compound; system; functional; remark; overall barrier (largest rise from any state to a later one, desorption included) [eV]
hydroxylated HfO2 (monoclinic) (-111), 2.3 terminal + 2.3 bridging OH/nm^2; "reaction (O)2Hf(NEtMe)2* + H2O → (O)2Hf(NEtMe)(OH)* + HNEtMe (co-reactant's ligand exchange; following O-H* + Hf(NEtMe)4 → O-Hf(NEtMe)3* + HNEtMe and then O-H* + O-Hf(NEtMe)3* → (O)2Hf(NEtMe)2* + HNEtMe; the grafted Hf is bonded to three O of the surface), 1.31 nm² slab cell"; RPBE//r2SCAN+rVV10; "r2SCAN+rVV10 missed its lab check on barriers; the path ends above the lowest product, and the step's own rise may be far lower"; 0.64